When stannite Cu2CdGeSe4 in I-42m is calculated with r2SCAN+D3(BJ) (remark: doubtful: it includes the strain energy of another functional's geometry), the energy of formation is -0.39 eV per atom.